Relaxed structures from a DFT study of these cases:
- the reaction Mn(PEt3)* + PEt3(g) → Mn(PEt3)2* at a top Mn atom (originally bonded to 5 Cl) on MnCl2(10-14)
- the reaction Mn(PEt3)2* + 2 Cl* → Mn vacancy + MnCl2(PEt3)2(g) at a top Mn atom (originally bonded to 5 Cl) on MnCl2(10-14)
- the reaction Mn* + 2 Cl* → Mn vacancy + MnCl2(g) at a top Mn atom (originally bonded to 5 Cl) on MnCl2(10-14)
- the reaction Mn* + 2 Cl* + 2 PEt3(g) → Mn vacancy + MnCl2(PEt3)2(g) at a top Mn atom (originally bonded to 5 Cl) on MnCl2(10-14)
- the etch reaction MnCl2(s) + 2 PEt3(g) → MnCl2(PEt3)2(g) of bulk MnCl2 (R-3m)
- a top Mn atom (originally bonded to 5 Cl) carrying 1 PEt3 on MnCl2(10-14)
- a top Mn atom (originally bonded to 5 Cl) carrying 2 PEt3 on MnCl2(10-14)

They can include metastable forms and reference structures, such as a clean host or a free molecule. Learned potentials proposed many of the starting structures, and made any amorphous part.

A slab (C12Cl48H30Mn24P2, net moment 120 μB), relaxed in r2SCAN+rVV10 with the first 18 atoms held:
116
Lattice="13.1473 0 0 5.2802 12.0403 0 0 0 27.5" pbc="T T F"
Cl 13.055 0.14 6
Cl 2.979 2.147 6
Cl 6.051 4.154 6
Cl 9.121 6.161 6
Cl 12.193 8.168 6
Cl 15.264 10.174 6
Cl 8.175 0.903 6.336
Cl 11.246 2.909 6.336
Cl 14.317 4.916 6.336
Cl 4.241 6.923 6.336
Cl 7.312 8.93 6.336
Cl 10.383 10.937 6.336
Mn 10.707 0.38 6.488
Mn 13.779 2.386 6.488
Mn 3.703 4.393 6.488
Mn 6.774 6.4 6.488
Mn 9.845 8.407 6.488
Mn 12.916 10.414 6.488
Mn 8.013 1.117 8.829
Mn 11.107 3.106 8.825
Cl 8.629 3.573 8.833
Mn 14.177 5.115 8.811
Mn 4.109 7.188 8.832
Cl 14.745 7.582 8.844
Cl 10.517 0.642 8.93
Cl 5.554 1.579 8.888
Cl 13.603 2.647 8.929
Cl 3.525 4.689 8.928
Cl 11.69 5.568 8.854
Cl 6.593 6.706 8.925
Cl 9.652 8.695 8.924
Mn 7.143 9.216 8.859
Cl 4.663 9.613 8.897
Cl 12.723 10.689 8.926
Mn 10.198 11.183 8.853
Cl 7.754 11.63 8.923
Cl 6.07 4.175 11.268
Cl 9.141 6.191 11.287
Mn 14.701 7.63 11.344
Cl 13.06 0.108 11.406
Cl 7.969 1.252 11.406
Cl 10.999 3.229 11.393
Mn 8.533 3.696 11.353
Cl 14.091 5.215 11.367
Mn 11.627 5.647 11.379
Cl 4.014 7.33 11.408
Cl 12.181 8.153 11.375
Cl 7.086 9.273 11.439
Cl 15.161 10.132 11.405
Cl 10.159 11.273 11.409
Mn 5.459 1.655 11.459
Cl 3.036 2.173 11.49
Mn 4.627 9.831 11.512
Mn 7.584 11.787 11.577
Mn 5.855 4.505 13.673
Mn 8.929 6.472 13.688
Mn 12.026 8.338 13.795
Mn 15.051 10.002 13.806
Cl 13.64 2.505 13.947
Cl 8.395 3.999 13.889
Cl 11.443 5.841 13.912
Cl 14.473 7.631 13.942
Cl 5.509 2.01 13.967
Mn 2.95 2.463 14.053
Cl 3.556 4.826 14.137
Cl 6.59 6.769 14.142
Cl 17.351 10.049 14.078
Cl 7.845 11.868 14.051
Cl 9.733 8.639 14.41
Cl 12.879 10.546 14.505
H 10.9 0.588 14.731
H 9.259 1.257 14.672
H 10.962 3.061 14.959
C 10.13 1.105 15.313
H 7.544 9.413 15.731
Mn 0.884 0.938 15.794
C 10.657 2.447 15.81
H 5.865 9.018 15.912
H 13.068 4.318 16.023
H 9.82 0.456 16.138
H 9.875 2.996 16.341
C 6.763 9.264 16.48
Cl 2.752 2.242 16.566
H 9.308 11.759 16.724
P 12.136 2.318 16.883
H 10.812 5.103 16.864
H 7.276 7.216 16.878
C 12.714 4.056 17.023
H 9.419 10.052 17.144
H 16.664 10.939 17.066
P 6.477 10.898 17.245
H 17.051 9.24 17.291
C 7.128 8.139 17.441
C 11.684 5.065 17.519
H 12.12 6.066 17.536
C 9.269 11.052 17.553
H 13.603 4.045 17.659
C 16.969 10.197 17.809
H 8.048 8.349 17.989
H 6.336 7.949 18.169
H 10.106 11.274 18.218
C 7.95 11.159 18.315
H 11.088 0.916 18.528
H 11.339 4.839 18.53
C 5.14 10.589 18.468
C 11.453 1.947 18.55
H 16.172 10.11 18.55
H 10.581 2.583 18.732
H 2.568 0.116 18.752
H 18.172 11.507 19.05
H 7.91 10.436 19.136
H 5.473 9.816 19.166
H 13.432 1.624 19.408
C 12.495 2.132 19.651
H 12.733 3.187 19.792
H 12.136 1.741 20.604

A slab (C12Cl48H30Mn24P2, net moment 120 μB), relaxed in r2SCAN+rVV10 with the first 18 atoms held:
116
Lattice="13.1473 0 0 5.2802 12.0403 0 0 0 27.5" pbc="T T F"
Cl 13.055 0.14 6
Cl 2.979 2.147 6
Cl 6.051 4.154 6
Cl 9.121 6.161 6
Cl 12.193 8.168 6
Cl 15.264 10.174 6
Cl 8.175 0.903 6.336
Cl 11.246 2.909 6.336
Cl 14.317 4.916 6.336
Cl 4.241 6.923 6.336
Cl 7.312 8.93 6.336
Cl 10.383 10.937 6.336
Mn 10.707 0.38 6.488
Mn 13.779 2.386 6.488
Mn 3.703 4.393 6.488
Mn 6.774 6.4 6.488
Mn 9.845 8.407 6.488
Mn 12.916 10.414 6.488
Mn 8.006 1.128 8.819
Mn 11.11 3.106 8.827
Cl 8.63 3.584 8.835
Mn 14.175 5.116 8.813
Mn 4.111 7.185 8.832
Mn 10.204 11.19 8.85
Cl 10.513 0.643 8.931
Cl 5.546 1.594 8.881
Cl 13.605 2.641 8.929
Cl 3.527 4.686 8.927
Cl 11.691 5.568 8.87
Cl 6.597 6.7 8.922
Cl 14.749 7.583 8.861
Cl 9.654 8.702 8.923
Mn 7.14 9.21 8.854
Cl 4.661 9.611 8.912
Cl 12.727 10.693 8.927
Cl 7.745 11.637 8.907
Cl 6.074 4.203 11.317
Cl 9.15 6.197 11.318
Cl 13.036 0.091 11.443
Cl 7.954 1.268 11.382
Cl 11.003 3.226 11.394
Mn 8.533 3.717 11.35
Cl 14.093 5.187 11.366
Mn 11.638 5.638 11.402
Cl 4.028 7.3 11.403
Mn 14.71 7.605 11.362
Cl 12.193 8.137 11.408
Cl 7.103 9.268 11.417
Cl 10.16 11.292 11.39
Mn 5.449 1.678 11.456
Cl 3.038 2.197 11.521
Mn 4.653 9.792 11.538
Cl 15.177 10.117 11.478
Mn 7.573 11.815 11.511
H 9.676 1.45 13.585
H 11.265 0.686 13.715
Mn 5.92 4.508 13.738
Mn 8.95 6.47 13.73
Mn 12.047 8.287 13.836
Cl 8.43 3.979 13.901
Cl 14.496 7.541 13.938
Mn 15.122 9.896 13.869
Cl 5.524 1.994 13.975
Cl 11.439 5.821 13.957
Cl 7.843 11.783 13.977
Mn 3.002 2.514 14.112
Cl 13.744 2.557 14.067
Cl 17.441 9.854 14.105
Cl 3.636 4.856 14.228
C 10.377 0.986 14.275
Cl 6.651 6.758 14.323
Cl 9.733 8.679 14.32
H 9.875 0.094 14.676
Cl 12.946 10.423 14.659
H 11.224 2.819 15.012
C 10.727 1.933 15.413
Mn 1.056 0.687 15.712
H 9.829 2.27 15.939
H 7.111 8.867 16.12
H 9.382 11.146 16.22
P 11.868 1.174 16.622
Cl 2.821 2.126 16.589
H 16.202 11.019 16.605
H 11.952 4.217 16.744
H 4.736 9.441 16.817
H 8.847 0.384 16.888
H 13.56 3.611 17.129
H 5.175 7.781 17.181
H 9.687 8.863 17.179
C 6.857 9.133 17.151
P 7.279 10.908 17.321
C 9.123 10.96 17.266
C 16.173 11.828 17.342
C 5.392 8.821 17.428
C 12.552 3.746 17.524
C 9.454 0.094 17.746
H 10.968 9.946 17.693
H 7.506 8.539 17.799
C 9.897 9.749 17.778
H 9.402 11.87 17.803
C 11.944 2.418 17.973
H 14.271 11.249 18.184
H 16.748 11.458 18.197
H 10.932 2.569 18.363
H 12.606 4.437 18.367
H 9.4 0.895 18.484
H 5.138 8.98 18.479
H 12.539 1.976 18.778
H 9.68 9.515 18.82
H 1.797 0.375 19.146
H 5.735 11.296 19.095
C 6.828 11.354 19.05
H 7.281 9.478 20.063
C 7.449 10.549 20.186
H 8.524 10.717 20.246
H 7.017 10.844 21.145

A slab (C12Cl48H30Mn24P2, net moment 120 μB), relaxed in r2SCAN+rVV10 with the first 18 atoms held:
116
Lattice="13.1473 0 0 5.2802 12.0403 0 0 0 27.5" pbc="T T F"
Cl 13.055 0.14 6
Cl 2.979 2.147 6
Cl 6.051 4.154 6
Cl 9.121 6.161 6
Cl 12.193 8.168 6
Cl 15.264 10.174 6
Cl 8.175 0.903 6.336
Cl 11.246 2.909 6.336
Cl 14.317 4.916 6.336
Cl 4.241 6.923 6.336
Cl 7.312 8.93 6.336
Cl 10.383 10.937 6.336
Mn 10.707 0.38 6.488
Mn 13.779 2.386 6.488
Mn 3.703 4.393 6.488
Mn 6.774 6.4 6.488
Mn 9.845 8.407 6.488
Mn 12.916 10.414 6.488
Cl 4.659 9.603 8.749
Mn 8.026 1.11 8.796
Mn 11.11 3.13 8.833
Mn 14.17 5.171 8.839
Mn 4.063 7.153 8.833
Mn 7.174 9.187 8.833
Cl 10.513 0.645 8.931
Cl 5.592 1.589 8.942
Cl 13.6 2.671 8.927
Cl 8.604 3.551 8.891
Cl 3.523 4.677 8.931
Cl 11.675 5.589 8.864
Cl 6.574 6.69 8.923
Cl 9.667 8.688 8.921
Cl 12.747 10.695 8.929
Mn 10.207 11.19 8.85
Cl 7.748 11.622 8.89
Cl 14.753 7.609 8.97
Mn 4.613 9.834 11.21
Cl 13.003 0.082 11.421
Cl 10.997 3.248 11.371
Mn 8.557 3.759 11.413
Cl 6.074 4.13 11.365
Cl 14.09 5.229 11.389
Mn 11.629 5.69 11.401
Cl 9.099 6.221 11.382
Cl 4.037 7.366 11.414
Cl 12.177 8.173 11.398
Cl 7.045 9.26 11.369
Cl 10.168 11.266 11.36
Cl 8.012 1.195 11.488
Mn 5.369 1.65 11.519
Cl 2.998 2.194 11.481
Cl 15.268 10.173 11.539
Mn 7.565 11.81 11.512
Mn 14.693 7.65 11.623
Mn 14.362 11.696 13.2
Mn 5.839 4.383 13.805
Mn 8.962 6.385 13.831
Mn 12.043 8.384 13.841
H 4.297 8.881 13.776
H 4.747 10.621 13.77
Cl 13.557 2.626 13.862
Cl 8.437 3.87 13.904
Cl 11.44 5.809 13.89
Cl 7.837 11.829 13.893
Cl 5.49 1.909 14.003
Cl 14.388 7.755 14.052
Mn 2.837 2.263 14.164
H 5.921 9.385 14.243
Cl 3.53 4.649 14.276
C 4.868 9.663 14.286
Cl 12.499 10.751 14.269
Cl 6.638 6.578 14.472
Cl 10.604 0.673 14.553
Cl 9.729 8.545 14.575
H 10.529 3.879 15.682
H 13.335 4.788 15.69
C 4.364 9.786 15.719
H 16.465 10.098 15.722
Mn 13.262 1.367 15.831
H 7.444 10.29 15.969
H 4.423 8.824 16.238
Cl 2.41 1.882 16.59
P 5.297 11.033 16.681
H 9.536 1.904 16.83
C 10.562 3.816 16.772
C 13.325 4.721 16.78
C 6.959 10.306 16.948
H 8.482 3.299 16.985
H 6.468 8.183 17.008
H 14.341 4.429 17.06
H 11.969 6.407 17.051
H 13.678 6.813 17.112
P 12.264 3.276 17.181
H 10.425 4.831 17.162
C 9.454 2.896 17.274
C 12.943 6.059 17.4
H 7.516 11.045 17.532
C 7.009 8.926 17.595
H 8.047 8.593 17.653
H 15.562 10.902 17.719
H 10.909 0.483 17.951
C 17.651 10.963 18.336
C 16.225 11.505 18.34
H 9.461 2.8 18.361
H 12.917 6.02 18.491
H 6.604 8.929 18.608
H 4.525 9.928 18.689
C 12.264 3.19 19.016
H 5.14 11.544 19.012
H 0.973 2.072 19.213
H 11.6 2.368 19.296
H 14.32 3.806 19.383
H 11.808 4.108 19.404
H 15.816 11.513 19.352
C 13.652 2.974 19.611
H 13.593 2.88 20.697

A slab (C12Cl48H30Mn24P2, net moment 120 μB), relaxed in r2SCAN+rVV10 with the first 18 atoms held:
116
Lattice="13.1473 0 0 5.2802 12.0403 0 0 0 27.5" pbc="T T F"
Cl 13.055 0.14 6
Cl 2.979 2.147 6
Cl 6.051 4.154 6
Cl 9.121 6.161 6
Cl 12.193 8.168 6
Cl 15.264 10.174 6
Cl 8.175 0.903 6.336
Cl 11.246 2.909 6.336
Cl 14.317 4.916 6.336
Cl 4.241 6.923 6.336
Cl 7.312 8.93 6.336
Cl 10.383 10.937 6.336
Mn 10.707 0.38 6.488
Mn 13.779 2.386 6.488
Mn 3.703 4.393 6.488
Mn 6.774 6.4 6.488
Mn 9.845 8.407 6.488
Mn 12.916 10.414 6.488
Cl 4.663 9.601 8.749
Mn 8.025 1.105 8.797
Mn 11.109 3.13 8.832
Mn 14.17 5.169 8.837
Mn 4.07 7.15 8.833
Mn 7.178 9.186 8.832
Mn 10.207 11.187 8.849
Cl 10.511 0.644 8.931
Cl 5.591 1.586 8.941
Cl 13.599 2.671 8.928
Cl 8.601 3.548 8.894
Cl 3.523 4.676 8.931
Cl 11.676 5.589 8.866
Cl 6.578 6.689 8.924
Cl 9.671 8.685 8.921
Cl 12.747 10.692 8.929
Cl 7.749 11.621 8.889
Cl 14.758 7.607 8.971
Mn 4.616 9.834 11.211
Cl 13.005 0.082 11.421
Cl 10.997 3.246 11.372
Mn 8.555 3.755 11.416
Cl 6.073 4.128 11.367
Cl 14.095 5.227 11.388
Mn 11.634 5.687 11.405
Cl 9.103 6.215 11.379
Cl 4.041 7.365 11.413
Cl 12.183 8.172 11.399
Cl 7.048 9.257 11.367
Cl 10.169 11.263 11.359
Cl 8.008 1.191 11.487
Mn 5.364 1.65 11.518
Cl 2.994 2.192 11.484
Cl 15.271 10.17 11.545
Mn 7.568 11.806 11.514
Mn 14.698 7.647 11.623
Mn 14.359 11.699 13.198
Mn 5.841 4.381 13.807
Mn 8.963 6.387 13.828
Mn 12.046 8.382 13.842
H 4.311 8.882 13.772
H 4.76 10.622 13.769
Cl 13.56 2.63 13.862
Cl 8.438 3.868 13.906
Cl 11.442 5.807 13.891
Cl 7.838 11.824 13.895
Cl 5.49 1.906 14.002
Cl 14.389 7.749 14.052
Mn 2.838 2.259 14.169
Cl 3.534 4.646 14.282
H 5.93 9.387 14.253
C 4.876 9.664 14.287
Cl 12.505 10.747 14.274
Cl 6.639 6.58 14.463
Cl 10.601 0.675 14.551
Cl 9.734 8.544 14.579
H 10.519 3.915 15.702
H 13.335 4.79 15.702
C 4.36 9.787 15.716
H 16.46 10.096 15.71
Mn 13.248 1.372 15.828
H 7.443 10.315 15.995
H 4.417 8.826 16.236
Cl 2.397 1.878 16.593
P 5.282 11.037 16.683
H 9.516 1.923 16.805
C 10.552 3.831 16.79
C 13.319 4.722 16.793
H 8.47 3.32 17.002
H 6.469 8.188 16.99
C 6.944 10.316 16.966
H 14.333 4.428 17.077
H 11.968 6.414 17.052
H 13.678 6.813 17.132
P 12.253 3.279 17.188
H 10.419 4.838 17.2
C 9.442 2.904 17.274
C 12.937 6.061 17.411
C 6.991 8.929 17.597
H 7.487 11.051 17.568
H 8.031 8.603 17.673
H 15.538 10.898 17.696
H 10.879 0.482 17.925
C 17.621 10.968 18.332
C 16.194 11.506 18.32
H 9.455 2.78 18.359
H 12.9 6.021 18.502
H 6.566 8.915 18.602
H 4.494 9.934 18.688
C 12.257 3.183 19.023
H 5.102 11.554 19.012
H 0.964 2.059 19.208
H 11.591 2.361 19.298
H 15.776 11.519 19.328
H 14.314 3.791 19.396
H 11.804 4.098 19.418
C 13.645 2.958 19.615
H 13.586 2.852 20.7

A slab (C12Cl48H30Mn24P2, net moment 120 μB), relaxed in r2SCAN+rVV10 with the first 18 atoms held:
116
Lattice="13.1473 0 0 5.2802 12.0403 0 0 0 27.5" pbc="T T F"
Cl 13.055 0.14 6
Cl 2.979 2.147 6
Cl 6.051 4.154 6
Cl 9.121 6.161 6
Cl 12.193 8.168 6
Cl 15.264 10.174 6
Cl 8.175 0.903 6.336
Cl 11.246 2.909 6.336
Cl 14.317 4.916 6.336
Cl 4.241 6.923 6.336
Cl 7.312 8.93 6.336
Cl 10.383 10.937 6.336
Mn 10.707 0.38 6.488
Mn 13.779 2.386 6.488
Mn 3.703 4.393 6.488
Mn 6.774 6.4 6.488
Mn 9.845 8.407 6.488
Mn 12.916 10.414 6.488
Mn 8.017 1.13 8.823
Mn 11.104 3.123 8.828
Mn 14.178 5.131 8.824
Mn 4.1 7.176 8.843
Mn 10.206 11.178 8.836
Cl 10.524 0.656 8.928
Cl 5.545 1.59 8.885
Cl 13.601 2.657 8.929
Cl 8.62 3.585 8.873
Cl 3.529 4.678 8.927
Cl 11.687 5.581 8.863
Cl 6.595 6.682 8.925
Cl 14.751 7.577 8.871
Cl 9.656 8.684 8.924
Mn 7.15 9.181 8.851
Cl 4.683 9.606 8.899
Cl 12.723 10.697 8.919
Cl 7.749 11.613 8.906
Cl 15.212 10.144 11.31
Cl 7.958 1.232 11.389
Mn 5.473 1.649 11.439
Cl 3.002 2.194 11.417
Cl 11.026 3.249 11.393
Mn 8.553 3.663 11.406
Cl 6.056 4.169 11.388
Cl 14.094 5.232 11.394
Mn 11.623 5.682 11.389
Cl 9.103 6.166 11.375
Cl 4.029 7.284 11.402
Mn 14.716 7.664 11.416
Cl 12.173 8.165 11.358
Cl 7.1 9.235 11.429
Cl 10.166 11.271 11.379
Cl 13.093 0.117 11.484
Mn 4.636 9.811 11.499
Mn 7.611 11.722 11.507
Mn 15.061 10.39 13.712
Mn 5.864 4.378 13.809
Mn 8.953 6.386 13.795
Mn 12.028 8.404 13.78
Mn 2.86 2.297 13.854
Cl 8.441 3.879 13.938
Cl 11.488 5.87 13.909
Cl 14.493 7.838 13.935
Cl 10.441 0.665 14.027
Cl 5.473 1.891 13.972
Cl 17.433 9.804 14
Cl 7.847 11.927 13.961
Cl 3.542 4.558 14.436
Cl 9.702 8.591 14.448
Cl 12.752 10.631 14.4
Cl 6.628 6.586 14.465
Cl 13.702 2.553 14.661
Mn 12.506 0.553 15.243
H 10.786 3.501 15.405
H 6.358 9.135 15.635
H 7.731 10.171 15.85
H 8.902 1.559 16.133
C 6.905 9.705 16.388
C 11.012 3.613 16.47
H 12.044 3.973 16.503
H 10.101 5.558 16.537
H 16.317 9.501 16.612
H 2.355 1.476 16.742
H 14.906 11.311 16.848
H 3.386 0.059 16.942
P 5.803 11.067 16.92
H 8.102 8.056 17.048
H 4.425 8.348 17.006
C 9.286 1.39 17.142
P 11.051 1.892 17.103
H 9.028 4.277 17.098
C 10.063 4.622 17.104
C 16.939 9.131 17.427
C 2.712 0.738 17.465
C 7.425 8.79 17.49
H 13.323 11.694 17.506
C 14.377 11.971 17.539
H 8.735 2.052 17.815
H 6.623 8.241 17.985
C 1.541 -0.001 18.105
H 10.344 4.863 18.129
C 4.612 10.249 18.062
H 3.289 1.268 18.225
H 16.282 8.674 18.168
H 7.988 9.336 18.25
H 17.099 11.03 18.448
H 14.75 11.769 18.547
H 0.866 0.71 18.589
C 11.523 2.035 18.891
H 12.364 2.736 18.911
H 5.185 9.87 18.915
H 7.17 11.356 18.886
H 11.935 1.069 19.195
H 9.984 3.401 19.63
H 9.652 1.704 19.947
C 10.445 2.45 19.889
H 10.876 2.548 20.888

A molecule (C12Cl2H30MnP2, net moment 5 μB), relaxed in r2SCAN+rVV10:
47
C12Cl2H30MnP2
Mn 0.025 0.09 -1.575
Cl 0.255 2.193 -2.418
Cl -0.177 -1.904 -2.657
P 2.11 -0.206 -0.225
C 2.013 -1.211 1.312
C 3.296 -1.347 2.125
C 3.397 -1.04 -1.229
C 3.55 -0.407 -2.61
C 2.881 1.377 0.279
C 1.979 2.183 1.208
H 1.214 -0.778 1.921
H 1.647 -2.191 0.993
H 3.65 -0.378 2.481
H 3.128 -1.976 3.001
H 4.096 -1.803 1.541
H 4.346 -1.034 -0.685
H 3.075 -2.081 -1.329
H 4.316 -0.93 -3.183
H 3.839 0.643 -2.546
H 2.615 -0.463 -3.169
H 3.86 1.188 0.729
H 3.044 1.934 -0.647
H 1.783 1.653 2.143
H 2.441 3.138 1.461
H 1.025 2.392 0.722
P -2.102 0.235 -0.268
C -2.061 1.069 1.37
C -3.371 1.119 2.149
C -3.36 1.168 -1.219
C -3.465 0.685 -2.664
C -2.881 -1.394 0.037
C -2.004 -2.297 0.899
H -1.283 0.571 1.958
H -1.685 2.077 1.172
H -3.736 0.119 2.384
H -3.234 1.65 3.093
H -4.15 1.639 1.59
H -4.326 1.104 -0.711
H -3.04 2.214 -1.197
H -4.214 1.267 -3.204
H -3.753 -0.365 -2.722
H -2.512 0.8 -3.182
H -3.874 -1.257 0.476
H -3.014 -1.847 -0.949
H -1.836 -1.872 1.891
H -2.469 -3.274 1.034
H -1.036 -2.452 0.42

A molecule (C12Cl2H30MnP2, net moment 5 μB), relaxed in r2SCAN+rVV10:
47
C12Cl2H30MnP2
Mn -1.422 0.118 -0.143
Cl -2.54 -1.708 -0.936
Cl -2.373 2.11 0.441
P -0.588 -0.339 2.173
C 0.508 -1.746 2.615
C 1.946 -1.584 2.133
C -2.063 -0.623 3.228
C -2.78 -1.938 2.938
C 0.163 1.138 2.969
C 1.133 1.909 2.079
H 0.477 -1.881 3.702
H 0.057 -2.635 2.167
H 2.453 -0.774 2.657
H 1.982 -1.368 1.063
H 2.516 -2.498 2.307
H -1.749 -0.564 4.276
H -2.724 0.226 3.035
H -3.693 -2.007 3.531
H -2.159 -2.799 3.19
H -3.052 -2.016 1.884
H 0.632 0.829 3.909
H -0.684 1.781 3.223
H 1.513 2.789 2.6
H 0.623 2.248 1.176
H 1.99 1.302 1.785
P -0.085 0.394 -2.243
C 1.279 1.607 -2.448
C 2.548 1.244 -1.684
C 0.572 -1.199 -2.885
C 1.215 -2.087 -1.825
C -1.261 0.874 -3.567
C -1.817 2.286 -3.41
H 1.489 1.715 -3.518
H 0.889 2.566 -2.098
H 3.02 0.351 -2.095
H 3.275 2.055 -1.736
H 2.334 1.056 -0.63
H -0.296 -1.711 -3.308
H 1.262 -0.987 -3.709
H 2.079 -1.612 -1.36
H 0.49 -2.324 -1.044
H 1.55 -3.028 -2.265
H -0.758 0.749 -4.533
H -2.067 0.136 -3.518
H -1.036 3.04 -3.525
H -2.276 2.424 -2.43
H -2.574 2.479 -4.171

A molecule (C12Cl2H30MnP2, net moment 5 μB), relaxed in r2SCAN+rVV10:
47
C12Cl2H30MnP2
Mn 0.131 0.258 -1.544
Cl 0.785 2.364 -2.111
Cl -0.357 -1.538 -2.857
P 2.054 -0.561 -0.178
C 1.704 -1.741 1.187
C 2.895 -2.19 2.026
C 3.258 -1.444 -1.241
C 3.575 -0.669 -2.518
C 3.025 0.791 0.585
C 2.197 1.597 1.581
H 0.94 -1.277 1.818
H 1.216 -2.596 0.71
H 3.363 -1.349 2.54
H 2.578 -2.904 2.788
H 3.656 -2.677 1.416
H 4.167 -1.652 -0.669
H 2.795 -2.403 -1.491
H 4.297 -1.218 -3.125
H 3.998 0.313 -2.304
H 2.675 -0.523 -3.116
H 3.93 0.384 1.048
H 3.336 1.435 -0.24
H 1.855 0.982 2.416
H 2.783 2.419 1.995
H 1.324 2.026 1.086
P -2.013 0.643 -0.314
C -1.926 1.308 1.398
C -3.25 1.5 2.128
C -3.053 1.853 -1.216
C -3.125 1.549 -2.71
C -3.059 -0.856 -0.199
C -2.382 -1.966 0.598
H -1.266 0.643 1.962
H -1.386 2.257 1.31
H -3.777 0.553 2.258
H -3.082 1.92 3.121
H -3.911 2.18 1.59
H -4.051 1.881 -0.769
H -2.589 2.831 -1.055
H -3.756 2.281 -3.216
H -3.54 0.559 -2.904
H -2.133 1.589 -3.162
H -4.037 -0.598 0.218
H -3.216 -1.187 -1.229
H -2.194 -1.667 1.632
H -3.005 -2.861 0.621
H -1.429 -2.235 0.138
